Within ωB97X-D3(BJ), the silylation channel of the gas-phase IrCl₃ + SiH₂Cl₂ reaction leading to Ir(SiHCl₂)Cl₂ + HCl is found to have an entropy of the transition state of step 1 in the 2-step triplet path relative to the isolated reactants at 298 K and 1 bar of -179.0 J/(mol K) and a zero-point energy correction to the transition-state enthalpy of step 1 of 2 relative to separated reactants, triplet pathway of 1.1 kJ mol⁻¹.
the gas-phase insertion MoHCp(CO)3 + SiF2 → Mo(SiHF2)Cp(CO)3 was studied in ωB97X-D3(BJ), where its relative entropy of the transition state with respect to the separated reactants at 298 K and 1 bar, singlet pathway equals -168.5 J/(mol K) and its zero-point contribution to the transition-state enthalpy relative to the separated reactants, singlet path equals 2.9 kJ mol⁻¹.
Within ωB97X-D3(BJ), the gas-phase ligand exchange Nb((CH3)3CN)(N(CH3)2)3 + BCl3 → Nb((CH3)3CN)(N(CH3)2)2Cl + BCl2N(CH3)2 is found to have a TS entropy at 298 K and 1 bar relative to separated reactants (singlet pathway, step 2 of 2) of -205.4 J/(mol K) and a zero-point vibrational energy (ZPVE) of the transition state relative to the separated reactants for singlet step 2 of 2 of 12.2 kJ mol⁻¹.